Calculated properties

Tl2AuSn3S8 in R3m | r²SCAN+rVV10 | net magnetic moment μ 0.05 Bohr magnetons per atom